crystal & system & theory & remark & ∫(ρ↑ − ρ↓) dV over the atom's Voronoi cell [electrons] \\
\hline
ferroelectric orthorhombic HfO$_2$ & F–F defect pair (F$_{\mathrm{O}}$–F$_{\mathrm{O}}$), charge +1, spin 1/2, on the O site with 3 Hf at a mean 2.10 Å and the O site with 3 Hf at a mean 2.10 Å, about C1 symmetry, nucleus: Hf with 7 O at 2.07 to 2.25 Å, 3.18 Å from the atom with the most spin & r2SCAN on HSE06 geometries & this charge is never the stable one; the electron may be partly the host's own & 0.211 \\
4H-SiC & complex formed by a vanadium atom occupying a Si lattice site and a Ga atom occupying a Si lattice site, 4H polytype, charge -1, spin 1/2, on the hexagonal site of Si and the quasi-cubic site of Si, about Cs symmetry, nucleus: V with 4 C at 1.92 to 1.98 Å, part of the defect and with the most spin & PBEsol on HSE06 geometries & - & 0.907 \\